Formula & Symmetry & Method & Result \\
\hline
orthorhombic CoTb6Te2 & Pmc21 & r2SCAN+rVV10 & highest spin magnetic moment μ_spin in any atom-centred sphere with 4f moments left out 0.79 Bohr magnetons \\
orthorhombic FeHoC2 & Amm2 & r²SCAN & highest spin magnetic moment μ_spin in any atom-centred sphere with 4f moments left out 1.65 Bohr magnetons \\
rhombohedral Fe2Nd5B6 & R-3m & r²SCAN & highest spin magnetic moment μ_spin in any atom-centred sphere with 4f moments left out 1.73 Bohr magnetons \\
monoclinic FeTm3Si3 & C2/m & r²SCAN & highest spin magnetic moment μ_spin in any atom-centred sphere with 4f moments left out 2.21 Bohr magnetons \\
Sm3MnGaS7 & P63 & r²SCAN & highest spin magnetic moment μ_spin in any atom-centred sphere with 4f moments left out 4.20 Bohr magnetons; average spin splitting in the highest 1 eV of occupied states 0.019 eV; average spin splitting in the lowest 1 eV of unoccupied states 0.021 eV; altermagnetic stabilisation energy, min E_other − min EAM 0.1 meV per magnetic atom \\
orthorhombic CoErSi & Pnma & r²SCAN & highest spin magnetic moment μ_spin in any atom-centred sphere with 4f moments left out 0.96 Bohr magnetons; average spin splitting in the highest 1 eV of occupied states 0.043 eV; average spin splitting in the lowest 1 eV of unoccupied states 0.060 eV; maximum spin polarisation of the current 17 %; altermagnetic stabilisation energy, min E_other − min EAM 14 meV per magnetic atom \\
hexagonal Mn12Dy2P7 & P-6 & r²SCAN & highest spin magnetic moment μ_spin in any atom-centred sphere with 4f moments left out 3.73 Bohr magnetons \\
BaNdCo2O5 & P4/mmm & r2SCAN+U & highest spin magnetic moment μ_spin in any atom-centred sphere with 4f moments left out 2.22 Bohr magnetons \\
tetragonal Fe3Ho2Si5 & P4/mnc & r²SCAN & highest spin magnetic moment μ_spin in any atom-centred sphere with 4f moments left out 0.85 Bohr magnetons; average spin splitting in the highest 1 eV of occupied states 0.019 eV; average spin splitting in the lowest 1 eV of unoccupied states 0.032 eV; maximum spin polarisation of the current 27 %; altermagnetic stabilisation energy, min E_other − min EAM 0.5 meV per magnetic atom \\
orthorhombic CrPrO3 & Pnma & r2SCAN+U & highest spin magnetic moment μ_spin in any atom-centred sphere with 4f moments left out 2.38 Bohr magnetons; average spin splitting in the highest 1 eV of occupied states 0.015 eV; average spin splitting in the lowest 1 eV of unoccupied states 0.008 eV; altermagnetic stabilisation energy, min E_other − min EAM 7.9 meV per magnetic atom \\
hexagonal CrBeNd3S7 & P63 & r²SCAN & highest spin magnetic moment μ_spin in any atom-centred sphere with 4f moments left out 2.66 Bohr magnetons; average spin splitting in the highest 1 eV of occupied states 0.014 eV; average spin splitting in the lowest 1 eV of unoccupied states 0.016 eV; altermagnetic stabilisation energy, min E_other − min EAM 0.1 meV per magnetic atom \\
orthorhombic Co4HoBaO7 & Cmc21 & r2SCAN+U & highest spin magnetic moment μ_spin in any atom-centred sphere with 4f moments left out 2.77 Bohr magnetons; altermagnetic stabilisation energy, min E_other − min EAM -11 meV per magnetic atom \\
orthorhombic GaCu2NdSr2O7 & Ima2 & r2SCAN+U & highest spin magnetic moment μ_spin in any atom-centred sphere with 4f moments left out 0.60 Bohr magnetons; average spin splitting in the highest 1 eV of occupied states 0.006 eV; average spin splitting in the lowest 1 eV of unoccupied states 0.001 eV; altermagnetic stabilisation energy, min E_other − min EAM 0.0 meV per magnetic atom \\
Ba2Sm2Fe4O11 & Cmmm & r2SCAN+U & highest spin magnetic moment μ_spin in any atom-centred sphere with 4f moments left out 3.82 Bohr magnetons \\
orthorhombic OsNd3O7 & Cmcm & r²SCAN & highest spin magnetic moment μ_spin in any atom-centred sphere with 4f moments left out 1.32 Bohr magnetons; altermagnetic stabilisation energy, min E_other − min EAM -3.2 meV per magnetic atom \\
monoclinic ZrNiPr2O6 & P21/c & r2SCAN+U & highest spin magnetic moment μ_spin in any atom-centred sphere with 4f moments left out 1.71 Bohr magnetons; altermagnetic stabilisation energy, min E_other − min EAM -3.2 meV per magnetic atom \\